First-principles data

rev-vdW-DF2 run on CCHC(O)CHCC adsorbed on Mo(110) (remark: this method missed its lab check) finished: E_f [CH4(g)/H2O(g)/H2(g) reference] = 4.86 eV
r²SCAN+rVV10//rev-vdW-DF2 run on N2H4 adsorbed on Rh(111) precovered with 1.3 acac per nm², 1.57 nm² cell, acac: acetylacetonate (remark: the same calculation in rev-vdW-DF2 missed its lab check on clean surfaces; the slab's lower magnetic state isn't used; the clean surface's cell may differ in width) finished: adsorption energy penalty vs. the clean surface (positive = weaker binding) = -0.26 eV
ωB97X-D3(BJ) run on transition state for HCl + Si(OCH3)(OSiH3)3 → Si(OH)(OSiH3)3 + CH3Cl in the gas phase, singlet path; second reactant: a molecular model of a methoxy group; surface modeled: silica finished: r(C–Cl) for the bond being formed = 2.55 Å, Mayer bond order (MBO) of the C–Cl bond being formed = 0.46
HSE06 on r²SCAN geometries run on amorphous InGaZnO4 of low density (5.24 g/cm³), O atom (bonded to 2 In, 1 Ga and 1 Zn; 3.96 Å from the defect) at interstitial H (charge +1; as a hydroxyl; nearest metals Zn at 2.4 Å, In at 2.5 Å, In at 2.7 Å, In at 2.7 Å and Zn at 3.6 Å) (remark: such values missed their lab check; a learned potential made the glass) finished: ¹⁷O NMR quadrupolar coupling parameter C_Q = 2.48 MHz
r²SCAN+rVV10 run on organosilicate glass (SiCOH) with one methyl group to three Si (modelled as Si30C10O55H30), reaction Si-O + HCl → Si-Cl + H-O of one molecule with one Si-O bond, at one 1.62 Å bond picked as typical, with the attacked Si bonded to 4 O, and the leaving O to 2 Si at an angle of 132° to the bond (remark: the glass is a bond-switching model; the highest of 2 saddles) finished: change in zero-point energy from the isolated gas molecule and empty glass to the transition state = 0.11 eV
DFT-PBEsol run on Ni in Fm-3m, in shear on (110) along [1-10], other stresses relaxed finished: relative volume change at 1.4% shear strain = 0.0 %, relative volume change at 3.5% shear strain = 0.1 %, relative volume change at 7% shear strain = 0.2 %, relative volume change at 10.5% shear strain = 0.3 %, relative volume change at 14% shear strain = 0.5 %, relative volume change at 17.5% shear strain = 0.6 %
hybrid DFT (HSE06) run on alpha-quartz SiO2 in P3221, Ge on Si's site next to interstitial O, charge +2, spin 1, about C1 symmetry, nucleus: Si with 4 O at 1.55 to 1.93 Å, 2.77 Å from the atom with the most spin (remark: the isotropic part lacks core polarization) finished: A_iso(²⁹Si) = -8.16 MHz, silicon-29 dipolar hyperfine coupling constant (A∥ − A_iso)/2 = -2.63 MHz
hybrid DFT (HSE06) run on Si, Zn_i, in its lowest form at each charge finished: ε(+1/0) − Ev = 0.71 eV, pressure dependence of the (+1/0) level above EV, d(ET − EV)/dP = -4 meV/GPa, pressure derivative of the (+1/0) level depth below the conduction-band minimum = -14 meV/GPa
r²SCAN-D4//ωB97X-D3(BJ) run on gas-phase dissociative electron attachment e⁻ + Sn(CH2Ph)Cl3 → Sn(CH2Ph)Cl2⁻ + Cl (remark: not checked against measurements) finished: Eth (thermochemical, 0 K) = 0.38 eV
r²SCAN+rVV10//rev-vdW-DF2 run on dissociation of adsorbed SiH2Cl2 into adsorbed SiH2Cl and adsorbed Cl on the Si-terminated (021) surface of C49-TiSi2 (indexed with a < c < b) (remark: not checked against measurements) finished: reaction energy with each species adsorbed separately = -1.44 eV
r²SCAN molecular dynamics run on ML MoS2, one impact of a neutral 75 eV Ar atom, incident along the normal, aimed at a point 0.1 Å from the middle of the widest gap between the top atoms, on a line that passes 1.73 Å from S at the top and 1.87 Å from S at the top, slab at 0 K (remark: one trajectory, not a mean) finished: kinetic energy of the retained atoms at the end of the 384 fs run = 9.02 eV, ΔE_pot(t_end = 384 fs) = 13.15 eV, final energy loss to the surrounding solid through damping after 384 fs = 2.66 eV
hybrid DFT (HSE06) run on wurtzite GaN in P63mc, vacancy of Ga next to interstitial H, charge +1, spin 3/2, about Cs symmetry, nucleus: Ga with 4 N at 1.93 to 1.94 Å, 1.94 Å from the atom with the most spin, mean of 2 alike, the lower in isotropic coupling's size of 2 such (remark: a state with opposed spins is lower; the ground state is unsure; the isotropic part lacks core polarization) finished: principal value of A(⁶⁹Ga) closest to zero = -34.6 MHz, middle principal value of A(⁶⁹Ga) by magnitude = -34.9 MHz, largest-magnitude principal value of the ⁶⁹Ga hyperfine tensor = -35.8 MHz
r²SCAN-D4//ωB97X-D3(BJ) run on the gas-phase dissociative electron attachment e⁻ + Sn(iPr)(NMe2)2 → Sn(NMe2)2 + iPr⁻ (remark: not checked against measurements) finished: Eth (thermochemical, 0 K) = 1.00 eV
r²SCAN+rVV10//rev-vdW-DF2 run on solid Al(C16H27N2)(Me)2 (C16H27N2 has SMILES CC(C)(C)C[N-]c1ccccc1NCC(C)(C)C), molecular crystal, space group P-1, 2 formula units per primitive cell (remark: the same calculation in rev-vdW-DF2 missed its lab check on differences between like compounds) finished: electronic energy change on sublimation (no vibrational terms) = 135.3 kJ/mol, enthalpy of sublimation at 298 K, estimated as the static sublimation energy minus 2RT = 130.3 kJ/mol
DFT-PBEsol run on gallium- and tantalum-doped TiO2 anatase (3 Ga and 3 Ta in place of titanium in 8 formula units), one quasi-random cell, stress-free, space group P1, the ideal anatase cell's axes a ≤ b (remark: the same calculation in PBEsol on the r2SCAN+rVV10 structure missed its lab check) finished: optical dielectric constant along the a axis = 4.98, ε∞ along b = 5.28, c-axis electronic dielectric constant = 4.72
harmonic transition-state theory on RPBE//rev-vdW-DF2 run on CH3NCH2* → CH3NCH* + H* step on the Si-terminated IrSi(011) slab (axes b < a < c) finished: log10 kf(200 °C) in s⁻¹ = 9.9, log10 kf(300 °C) in s⁻¹ = 10.5, log10 kf(400 °C) in s⁻¹ = 10.9, log10 of the reverse rate constant in s⁻¹ at 300 °C, per site at unit coverages = 7.3, log10 of the reactive sticking probability at 300 °C = -0.4
r²SCAN+rVV10 run on ZrO2 in the tetragonal P42/nmc structure with Gd replacing 6.25% of the cations, charge-balanced by vacancies on 1.56% of the O sites, clamped to the polar phase's (001) plane at -2% biaxial strain, in its own lowest orientation, one quasi-random Zr30Gd2O63 cell (remark: this method missed its lab check) finished: energy relative to the polar o-phase (Pca2_1) film = -15.3 meV per formula unit
PBE0-D3(BJ) run on gaseous Zr(GeH3)Cl3 finished: Zr-L bond length (L bound through Ge) = 2.737 Å, Zr-L bond length (L bound through Cl) = 2.313 Å, intrinsic atomic orbital charge on the central Zr = 1.18 e, Bader partial charge on the Zr centre = 2.15 e
HISS run on interstitial O in amorphous Ga2O3, at a site where it rests at charge 0 as a peroxide ion, with O bonded to Ga at 1.88 Å, Ga at 2.08 Å, and O bonded to Ga at 1.88 Å, Ga at 2.01 Å (remark: a learned potential made the glass; not checked against measurements, and a related check on crystals missed; a single hole may be bound too weakly; one site in one model; a lower form of another sort isn't counted) finished: effective Hubbard correlation energy U of the defect = -0.91 eV
ωB97M-V//ωB97X-D3(BJ) run on gaseous Si(NEtMe)(OMe)2⁺, cation of: (ethylmethylamido)dimethoxosilicon finished: ground-state multiplicity = 1
ωB97X-D3(BJ) run on gas-phase reaction Al(CH3)3 + SiH(OSiH3)3 → AlH(CH3)2 + Si(CH3)(OSiH3)3, second reactant: a molecular model of a hydride; surface modeled: silica finished: singlet TS entropy relative to isolated reactants (T = 298 K, p = 1 bar) = -212.3 J/(mol K), zero-point energy correction to the activation enthalpy from separated reactants (singlet pathway) = 11.5 kJ/mol
LAK on r²SCAN geometries run on amorphous In-Ga-Zn oxide (In:Ga:Zn = 1:1:4), O atom (bonded to 2 In and 1 Zn at 1.88 to 2.06 Å), defect-free, quenched sample 3 (remark: such values missed their lab check; a learned potential made the glass) finished: ¹⁷O NMR quadrupolar coupling parameter C_Q = 2.97 MHz
DFT (LDA) run on polar orthorhombic (Pca21) ZrO2 with Ba on 3.12% of the cation sites and compensating vacancies on 1.56% of the O sites, (001) film at +2% biaxial strain, one quasi-random Zr31BaO63 cell, uniform polarization reversal with the polar and spacer layers swapping roles (remark: not checked against measurements) finished: energy difference between the reversed and initial states at fixed dopant positions = 21.2 meV per formula unit, spontaneous polarization Ps (half the switched charge along c) = 45.4 μC/cm2
TASK run on O-vacancy center (2 adjacent O exchanged for 2 N) near the interface in model 2 of the all-amorphous SiO2-on-InGaZnO4 heterostructure, 1.2 Å into the amorphous InGaZnO4 from interface 1 (remark: one site in one model; shallow levels aren't counted; includes a wider rearrangement of the stack) finished: equilibrium trap charge state with EF at Ev of a-InGaZnO4 = 1 e, stable charge state at the CBM of amorphous InGaZnO4 = 0.00 e